DFT results

Task: estimate the ωB97M-V//ωB97X-D3(BJ) result for the gas-phase ligand exchange MoF6 + Si2H6 → MoHF5 + SiH3SiH2F.
Answer: Eckart tunneling correction factor for the highest transition state at 100 °C 1, Eckart tunneling correction factor for the highest transition state at 200 °C 1, Eckart tunneling correction factor for the highest transition state at 300 °C 1 and Eckart tunneling correction factor for the highest transition state at 400 °C 1

Task: estimate the ωB97M-V//ωB97X-D3(BJ) result for the gas-phase oxidative addition Ru(chd)(CO)2 + HCl → RuH(chd)Cl(CO)2 (chd: 1,3-cyclohexadiene).
Answer: Eckart tunneling correction factor for the highest transition state at 100 °C 1, Eckart tunneling correction factor for the highest transition state at 200 °C 1, Eckart tunneling correction factor for the highest transition state at 300 °C 1 and Eckart tunneling correction factor for the highest transition state at 400 °C 1

Task: estimate the ωB97M-V//ωB97X-D3(BJ) result for the gas-phase ligand exchange HfCl4 + Zn(C2H5)2 → Hf(C2H5)Cl3 + Zn(C2H5)Cl.
Answer: Eckart tunneling correction factor for the highest transition state at 100 °C 1, Eckart tunneling correction factor for the highest transition state at 200 °C 1, Eckart tunneling correction factor for the highest transition state at 300 °C 1 and Eckart tunneling correction factor for the highest transition state at 400 °C 1

Task: estimate the ωB97M-V//ωB97X-D3(BJ) result for the gas-phase reaction NH3 + SiH(OSiH3)3 → H2 + Si(NH2)(OSiH3)3 (second reactant: a molecular model of a hydride; surface modeled: silica).
Answer: Eckart tunneling correction factor for the highest transition state at 100 °C 1.8, Eckart tunneling correction factor for the highest transition state at 200 °C 1.4, Eckart tunneling correction factor for the highest transition state at 300 °C 1.3 and Eckart tunneling correction factor for the highest transition state at 400 °C 1.2

Q: What does ωB97M-V//ωB97X-D3(BJ) give for the gas-phase oxidative addition RhCl(PF3) + CH4 → RhH(CH3)Cl(PF3)?
A: The ratio of the Eckart tunneling-corrected to the uncorrected rate constant at 100 °C (highest TS, singlet pathway) is 1.6, the ratio of the Eckart tunneling-corrected to the uncorrected rate constant at 200 °C (highest TS, singlet pathway) is 1.3, the ratio of the Eckart tunneling-corrected to the uncorrected rate constant at 300 °C (highest TS, singlet pathway) is 1.2 and the ratio of the Eckart tunneling-corrected to the uncorrected rate constant at 400 °C (highest TS, singlet pathway) is 1.2.

Task: estimate the ωB97M-V//ωB97X-D3(BJ) result for the oxidative addition PtCl₂(CO)₂(g) + CH₄(g) → PtH(CH₃)Cl₂(CO)₂(g).
Answer: Eckart tunneling correction factor for the highest transition state at 100 °C 1.8, Eckart tunneling correction factor for the highest transition state at 200 °C 1.4, Eckart tunneling correction factor for the highest transition state at 300 °C 1.3 and Eckart tunneling correction factor for the highest transition state at 400 °C 1.2

Task: estimate the ωB97M-V//ωB97X-D3(BJ) result for the gas-phase reaction Al(CH3CH(CH3)O)(CH3)2 + SiH(NH2)3 → AlH(CH3)2 + Si(NH2)3(OCH(CH3)2) (second reactant: a molecular model of a hydride on nitride; surface modeled: silicon nitride).
Answer: Eckart tunneling correction factor for the highest transition state at 100 °C 1, Eckart tunneling correction factor for the highest transition state at 200 °C 1, Eckart tunneling correction factor for the highest transition state at 300 °C 1 and Eckart tunneling correction factor for the highest transition state at 400 °C 1

Q: What does ωB97M-V//ωB97X-D3(BJ) give for the gas-phase reaction H2O + cyclo[OSiH2OSiH2] → HOSiH2OSiH2OH (second reactant: a molecular model of a siloxane ring of two Si; surface modeled: silica)?
A: The Eckart tunneling correction factor for the highest transition state at 100 °C is 1.2, the Eckart tunneling correction factor for the highest transition state at 200 °C is 1.1, the Eckart tunneling correction factor for the highest transition state at 300 °C is 1.1 and the Eckart tunneling correction factor for the highest transition state at 400 °C is 1.1.